Computed values

Calculations on La2N2S in No. 15 (gap: HSE06, wavelength: 589, thickness: 500) with r2SCAN+rVV10 with independent particles and HSE06's gap yield a variation of the optical absorption onset with polarisation of 0.96 eV, an α(589 nm) of 1.28 per μm, a maximum theoretical power conversion efficiency (PCE) of a solar absorber layer 500 nm thick of 23.7 % and an electronic contribution to the relative permittivity at the independent-particle level of 8.03.
Calculations on CaFe3Ti4O12 in No. 204 (gap: HSE06, wavelength: 589, thickness: 500) with r2SCAN+U with independent particles and HSE06's gap yield a variation of the optical absorption onset with polarisation of 0.00 eV, an α(589 nm) of 0.01 per μm, a maximum theoretical power conversion efficiency (PCE) of a solar absorber layer 500 nm thick of 13.7 % and an electronic contribution to the relative permittivity at the independent-particle level of 5.90.
Calculations on barium selenate in No. 62 (gap: HSE06, wavelength: 589, thickness: 500) with r2SCAN+rVV10 with independent particles and HSE06's gap yield a variation of the optical absorption onset with polarisation of 0.22 eV, an α(589 nm) of 0.00 per μm, a maximum theoretical power conversion efficiency (PCE) of a solar absorber layer 500 nm thick of 0.0 %, an electronic contribution to the relative permittivity at the independent-particle level of 3.06 and an Abbe value of 59.1.
Calculations on lead diphosphate in No. 2 (gap: HSE06, wavelength: 589, thickness: 500) with r2SCAN with independent particles and HSE06's gap yield a variation of the optical absorption onset with polarisation of 0.20 eV, an α(589 nm) of 0.00 per μm, a maximum theoretical power conversion efficiency (PCE) of a solar absorber layer 500 nm thick of 0.0 %, an electronic contribution to the relative permittivity at the independent-particle level of 3.47 and an Abbe value of 37.2.
With r2SCAN+rVV10 with independent particles and HSE06's gap, we obtain for Ti4SnO10 in No. 2 (gap: HSE06, wavelength: 589, thickness: 500) a variation of the optical absorption onset with polarisation of 0.23 eV, an α(589 nm) of 0.00 per μm, a maximum theoretical power conversion efficiency (PCE) of a solar absorber layer 500 nm thick of 0.2 %, an electronic contribution to the relative permittivity at the independent-particle level of 5.41 and an Abbe value of 18.6.
Calculations on Zr3TiMo8O32 in C2 (gap: own, wavelength: 589, thickness: 500) with r2SCAN with independent particles and r2SCANh's gap yield a variation of the optical absorption onset with polarisation of 0.13 eV, an α(589 nm) of 0.00 per μm, a maximum theoretical power conversion efficiency (PCE) of a solar absorber layer 500 nm thick of 0.0 %, an electronic contribution to the relative permittivity at the independent-particle level of 5.04 and an Abbe value of 20.4.
With r2SCAN with independent particles and HSE06's gap, we obtain for PtGeS in No. 29 (gap: HSE06, wavelength: 589, thickness: 500) a variation of the optical absorption onset with polarisation of 0.00 eV, an α(589 nm) of 10.14 per μm, a maximum theoretical power conversion efficiency (PCE) of a solar absorber layer 500 nm thick of 15.1 % and an electronic contribution to the relative permittivity at the independent-particle level of 14.77.
With r2SCAN with independent particles and r2SCANh's gap, we obtain for Ti16Sn8O47Se in No. 8 (gap: own, wavelength: 589, thickness: 500) a variation of the optical absorption onset with polarisation of 0.58 eV, an α(589 nm) of 0.54 per μm, a maximum theoretical power conversion efficiency (PCE) of a solar absorber layer 500 nm thick of 14.7 % and an electronic contribution to the relative permittivity at the independent-particle level of 5.56.